Formula; Case; Method; Remark; Final-state (screening) part of the Al 2p3/2 shift (relative to the substrate's own line) [eV]
AlN(0001), with three F for every four top Al atoms; "surface Al atom (bonded to 3 N, and to Br of the adsorbate; 1.8 Å below the adsorbate-free surface's top heavy atom) beside intact adsorbed HBr, coverage 1.00 per nm²"; r2SCAN ΔSCF on r2SCAN+rVV10 geometries; "its lab check passed, but had no case like this; the slab has an unscreened polarization field; at best metastable, as a reacted form is lower; a bond of the surface opens"; 0.08